Computed values

FrTlIBr [P2/m] / mBEEF / volume: 50.3 Å^3/atom
ZrPd8 [I4/mmm] / r2SCAN+SOC / volume: 15.4 Å^3/atom
Rb$_{2}$AuBi intermetallic [Cmcm], in the unit cell of Rb$_{2}$AgBi / r²SCAN / minimum optical phonon frequency ω$_{min}$ at the Γ point (imaginary modes negative): 18.89 cm⁻¹
potassium sodium gold oxide KNa$_{2}$AuO$_{2}$ [Pnnm] / SevenNet-l3i5 (machine-learned potential) / enthalpy of formation: -1.11 eV/atom
ordered CdS$_{0.875}$Se$_{0.125}$ [P3m1] / r²SCAN (remark: without LO-TO splitting) / highest phonon wavenumber at q = 0 (without LO–TO splitting): 294 cm⁻¹
Ru$_{2}$IrZn$_{6}$Pd$_{3}$ intermetallic [Cmmm] / vdW-DF-C09 (remark: doubtful: it includes the strain energy of another functional's geometry) / enthalpy of formation: -0.28 eV/atom
MoN [P-62m] / r²SCAN / bulk resistivity × MFP, c direction: 7.866 10⁻¹⁶ Ω m²
TiPtS$_{2}$Se$_{2}$ [P$\bar{3}$m1], pressure: 6 GPa / rVV10 (remark: without LO-TO splitting) / highest phonon wavenumber at q = 0 (without LO–TO splitting): 341 cm⁻¹
ordered AlP$_{0.375}$As$_{0.5}$Sb$_{0.125}$ [Pm] / r²SCAN / enthalpy of formation: -0.60 eV/atom
ordered PtI$_{1.25}$Br$_{0.75}$ [P1] / PET-OMat-S (machine-learned potential) / speed of sound (shear waves, polycrystal): 0.672 km s⁻¹ / Debye temperature (elastic): 65.71 K
BaPb2SnTe4 [P4/mmm] / GGA-PBEsol / m$_{e}$*: 0.13 m0
rubidium sodium phosphide Rb$_{2}$NaP [P6$_{3}$/mmc], +1.5% equibiaxial strain in (0001), other strain components zero / GGA-PBEsol / minimum optical phonon frequency ω$_{min}$ at the Γ point (imaginary modes negative): 52.60 cm⁻¹
Cs2SrSn2SeS3 [Cm] / LDA / computed VBM–CBM gap: 0.80 eV
Ca3Sn2PbSe6 [C2/m] / r2SCAN+SOC / enthalpy of formation: -1.39 eV/atom
HfZr$_{2}$Co$_{3}$Ni$_{3}$Ga$_{3}$ [Imm2] / r²SCAN (remark: doubtful) / volume: 14.0 Å^3/atom
Hf5C2Ge2Sn [R3m] / r²SCAN / minimum optical phonon frequency ω$_{min}$ at the Γ point (imaginary modes negative): -42.55 cm⁻¹